DFT results

Task: estimate the DFT (PBEsol) result for trigonal Ti2Nb3VN6 (#156) (under biaxial strain of +1% in the (0001) plane).
Answer: density of states within about 0.4 eV of the Fermi level 0.515 states/eV per atom, energy relative to the unstrained cell 2.632 meV/atom and mean in-plane stress, positive in tension 4.483 GPa

Q: What does PBE+D3(BJ) give for trigonal TiMoS2Se2 (#156) (under uniaxial strain of -0.5% in the [1-100] direction)?
A: The volume is 18.9 Å³/atom.

Task: estimate the hybrid DFT (HSE06) result for tetragonal NaLaTi2O6 (sodium lanthanum titanate) (#123).
Answer: calculated band gap 3.40 eV

Task: estimate the DFT (PBEsol) result for monoclinic LaLuTa2O8 (#5) (under biaxial strain of -1.2% in the (100) plane).
Answer: volume 12.5 Å³/atom